First-principles data

| Compound | Space group | Functional | Bare Drude plasma energy [eV] | Lowest bare plasma energy over all polarisations [eV] | Lowest-energy plasmon [eV] | Absorptance averaged over the solar spectrum in the opaque limit [%] | T_lum (film thickness 10 nm) [%] | Hyperbolic window width [eV] |
|---|---|---|---|---|---|---|---|---|
| MoCrMn | Imma | DFT (r2SCAN) | 3.39 | 2.86 | 10.48 | 37 | 11 | 0.00 |
| Ru2ZnB | Cmcm | DFT (r2SCAN) | 4.55 | 2.79 | 15.71 | 43 | 18 | 0.00 |
| Ba3Ga2Si3 | Cmcm | DFT (r2SCAN) | 2.45 | 1.90 | 11.12 | 54 | 36 | 0.00 |
| Rh2GeP | Pmc21 | DFT (r2SCAN) | 3.65 | 2.78 | 20.38 | 52 | 22 | 0.13 |
| Ti3Rh2Ir | P4/mmm | DFT (r2SCAN) | 4.06 | 3.33 | 11.46 | 42 | 20 | 0.00 |
| Ta2Ni2Pt | P4/mbm | DFT (r2SCAN) | 3.93 | 2.67 | 11.61 | 46 | 22 | 0.00 |
| Co2CrGe | P4/mmm | DFT (r2SCAN) | 3.32 | 2.79 | 19.35 | 48 | 19 | 0.00 |
| Cr3Fe2Si2 | R3m | DFT (r2SCAN) | 2.31 | 1.35 | 21.84 | 44 | 13 | 0.00 |